Computed values

Q: What does optB86b-vdW give for R-type (parallel) bilayer GaS sliding from the AbbA BccB state to the AbbA CaaC state (at +4% biaxial strain, sites lettered from the bottom, anions in capitals) (remark: the same calculation in r2SCAN+rVV10 missed its lab check)?
A: The shear soliton width (Frenkel-Kontorova model) is 3.71 nm.

Task: estimate the r²SCAN+rVV10 result for a WSSe homobilayer with atomic sequence Se-W-S-S-W-Se from the bottom, on the sliding pathway from AbA BcB to AbA CaC (at -4% biaxial strain, sites lettered from the bottom, anions in capitals) (remark: this method missed its lab check).
Answer: shear soliton width (Frenkel-Kontorova model) 5.07 nm